{"formula": "MnRhCu14", "sg": "Amm2", "xc": "DFT (r2SCAN)", "3d-projected electron count per Mn site in the occupied bands": 5.6, "normalized first moment of the occupied Mn 3d projected density of states about EF [eV]": -3.22, "4d-projected electron count per Rh site in the occupied bands": 8.7, "normalized first moment of the occupied Rh 4d projected density of states about EF [eV]": -2.49, "3d-projected electron count per Cu site in the occupied bands": 9.8, "normalized first moment of the occupied Cu 3d projected density of states about EF [eV]": -2.96}
{"formula": "Y3Pt7Ga4", "sg": "C2/m", "xc": "DFT (r2SCAN)", "4p-projected electron count per Ga site in the occupied bands": 2.3, "normalized first moment of the occupied Ga 4p projected density of states about EF [eV]": -3.79}
{"formula": "Tl2CoNp3O12", "sg": "P-1", "xc": "r²SCAN+U", "6s-projected electron count per Tl site in the occupied bands": 1.9, "Tl 6s-band center vs. VBM (occupied states) [eV]": -3.16, "6p-projected electron count per Tl site in the occupied bands": 0.4, "Tl 6p-band center vs. VBM (occupied states) [eV]": -2.65, "3d-projected electron count per Co site in the occupied bands": 6.7, "Co 3d-band center vs. VBM (occupied states) [eV]": -4.73}
{"formula": "Cs2CdSnSe4", "sg": "I-42m", "xc": "r²SCAN+rVV10", "5p-projected electron count per Cs site in the occupied bands": 6.0, "Cs 5p-band center vs. VBM (occupied states) [eV]": -7.81, "4d-projected electron count per Cd site in the occupied bands": 10, "Cd 4d-band center vs. VBM (occupied states) [eV]": -7.63, "5s-projected electron count per Sn site in the occupied bands": 1.3, "Sn 5s-band center vs. VBM (occupied states) [eV]": -7.41}
{"formula": "CoAl2Cr3S8", "sg": "R3m", "xc": "DFT (r2SCAN)", "3d-projected electron count per Co site in the occupied bands": 7.7, "Co 3d-band center vs. VBM (occupied states) [eV]": -1.75, "3p-projected electron count per Al site in the occupied bands": 1.6, "3d-projected electron count per Cr site in the occupied bands": 4.7, "Cr 3d-band center vs. VBM (occupied states) [eV]": -2.95, "3p-projected electron count per S site in the occupied bands": 4.7}
{"formula": "NiRhZnIn", "sg": "F-43m", "xc": "DFT (r2SCAN)", "5s-projected electron count per In site in the occupied bands": 1.2, "normalized first moment of the occupied In 5s projected density of states about EF [eV]": -6.92, "5p-projected electron count per In site in the occupied bands": 2.6, "normalized first moment of the occupied In 5p projected density of states about EF [eV]": -4.04}
{"formula": "CaSn(H2PO2)6", "sg": "R-3", "xc": "r²SCAN+rVV10", "5s-projected electron count per Sn site in the occupied bands": 0.6, "Sn 5s-band center vs. VBM (occupied states) [eV]": -7.88, "5p-projected electron count per Sn site in the occupied bands": 1.0, "Sn 5p-band center vs. VBM (occupied states) [eV]": -5.37, "1s-projected electron count per H site in the occupied bands": 1.0, "H 1s-band center vs. VBM (occupied states) [eV]": -3.97}
{"formula": "K2VO2(PO4)", "sg": "P21/c", "xc": "DFT (r2SCAN)", "2p-projected electron count per O site in the occupied bands": 4.9, "O 2p-band center vs. VBM (occupied states) [eV]": -2.00}
{"formula": "MgNi", "sg": "Fd-3m", "xc": "DFT (r2SCAN)", "3d-projected electron count per Ni site in the occupied bands": 9.0, "normalized first moment of the occupied Ni 3d projected density of states about EF [eV]": -1.84}
{"formula": "C10H7BrN2O2", "sg": "P-1", "xc": "r²SCAN+rVV10", "2p-projected electron count per N site in the occupied bands": 3.2, "N 2p-band center vs. VBM (occupied states) [eV]": -5.82, "4p-projected electron count per Br site in the occupied bands": 5.0, "Br 4p-band center vs. VBM (occupied states) [eV]": -3.20}
{"formula": "C14H12ClCoN11", "sg": "P21", "xc": "r²SCAN+rVV10", "1s-projected electron count per H site in the occupied bands": 0.6, "H 1s-band center vs. VBM (occupied states) [eV]": -7.98, "3p-projected electron count per Cl site in the occupied bands": 5.7, "Cl 3p-band center vs. VBM (occupied states) [eV]": -1.83}
{"formula": "Y2S3", "sg": "Pnma", "xc": "DFT (r2SCAN)", "4d-projected electron count per Y site in the occupied bands": 1.8, "3p-projected electron count per S site in the occupied bands": 4.7, "S 3p-band center vs. VBM (occupied states) [eV]": -2.31}
{"formula": "Ca2IrSb2", "sg": "C2/m", "xc": "r²SCAN+rVV10", "5d-projected electron count per Ir site in the occupied bands": 8.4, "normalized first moment of the occupied Ir 5d projected density of states about EF [eV]": -2.59, "5s-projected electron count per Sb site in the occupied bands": 1.7, "normalized first moment of the occupied Sb 5s projected density of states about EF [eV]": -10.03, "5p-projected electron count per Sb site in the occupied bands": 4.0, "normalized first moment of the occupied Sb 5p projected density of states about EF [eV]": -3.43}
{"formula": "C8H12B2N4O5", "sg": "P21212", "xc": "r²SCAN+rVV10", "2p-projected electron count per O site in the occupied bands": 5.0, "O 2p-band center vs. VBM (occupied states) [eV]": -3.30, "2p-projected electron count per N site in the occupied bands": 3.7, "N 2p-band center vs. VBM (occupied states) [eV]": -3.66}
{"formula": "Ba4Sr4Mg", "sg": "I4/m", "xc": "DFT (r2SCAN)", "5p-projected electron count per Ba site in the occupied bands": 6.0, "normalized first moment of the occupied Ba 5p projected density of states about EF [eV]": -14.65}
{"formula": "Sr2MgIr2Ga", "sg": "Ibam", "xc": "DFT (r2SCAN)", "5d-projected electron count per Ir site in the occupied bands": 8.6, "normalized first moment of the occupied Ir 5d projected density of states about EF [eV]": -1.80, "4s-projected electron count per Ga site in the occupied bands": 1.4, "normalized first moment of the occupied Ga 4s projected density of states about EF [eV]": -6.47, "4p-projected electron count per Ga site in the occupied bands": 2.2, "normalized first moment of the occupied Ga 4p projected density of states about EF [eV]": -3.50}
{"formula": "CuGe2SiP4", "sg": "I-42m", "xc": "DFT (r2SCAN)", "3p-projected electron count per P site in the occupied bands": 3.7, "normalized first moment of the occupied P 3p projected density of states about EF [eV]": -5.23}
{"formula": "ReIr2", "sg": "Cmcm", "xc": "DFT (r2SCAN)", "5d-projected electron count per Re site in the occupied bands": 5.9, "normalized first moment of the occupied Re 5d projected density of states about EF [eV]": -3.91, "5d-projected electron count per Ir site in the occupied bands": 7.8, "normalized first moment of the occupied Ir 5d projected density of states about EF [eV]": -4.16}
{"formula": "CsTmS2", "sg": "R-3m", "xc": "r²SCAN+rVV10", "5p-projected electron count per Cs site in the occupied bands": 5.9, "Cs 5p-band center vs. VBM (occupied states) [eV]": -8.11, "5d-projected electron count per Tm site in the occupied bands": 1.8, "3p-projected electron count per S site in the occupied bands": 4.9, "S 3p-band center vs. VBM (occupied states) [eV]": -1.49}
{"formula": "Ni2ZrSn", "sg": "Fm-3m", "xc": "DFT (r2SCAN)", "3d-projected electron count per Ni site in the occupied bands": 8.9, "normalized first moment of the occupied Ni 3d projected density of states about EF [eV]": -1.96, "4d-projected electron count per Zr site in the occupied bands": 3.3, "normalized first moment of the occupied Zr 4d projected density of states about EF [eV]": -2.89, "5s-projected electron count per Sn site in the occupied bands": 1.3, "normalized first moment of the occupied Sn 5s projected density of states about EF [eV]": -8.80}
{"formula": "C11H8IN3O", "sg": "P-1", "xc": "r²SCAN+rVV10", "2p-projected electron count per C site in the occupied bands": 2.6, "C 2p-band center vs. VBM (occupied states) [eV]": -5.28, "1s-projected electron count per H site in the occupied bands": 0.6, "H 1s-band center vs. VBM (occupied states) [eV]": -6.41, "2p-projected electron count per O site in the occupied bands": 4.6, "O 2p-band center vs. VBM (occupied states) [eV]": -3.52}
{"formula": "Sb(SO4)(OH)·H2O", "sg": "P21/c", "xc": "r²SCAN+rVV10", "3p-projected electron count per S site in the occupied bands": 1.2, "S 3p-band center vs. VBM (occupied states) [eV]": -6.28, "2p-projected electron count per O site in the occupied bands": 4.9, "O 2p-band center vs. VBM (occupied states) [eV]": -3.47}
{"formula": "Ca2La4As3N2", "sg": "I4/mmm", "xc": "r²SCAN+rVV10", "5d-projected electron count per La site in the occupied bands": 1.7, "normalized first moment of the occupied La 5d projected density of states about EF [eV]": -2.84, "4f-projected electron count per La site in the occupied bands": 0.2, "normalized first moment of the occupied La 4f projected density of states about EF [eV]": -2.20, "4s-projected electron count per As site in the occupied bands": 1.6, "normalized first moment of the occupied As 4s projected density of states about EF [eV]": -10.39}
{"formula": "LuNiB4", "sg": "Pbam", "xc": "DFT (r2SCAN)", "2p-projected electron count per B site in the occupied bands": 2.5, "normalized first moment of the occupied B 2p projected density of states about EF [eV]": -4.94}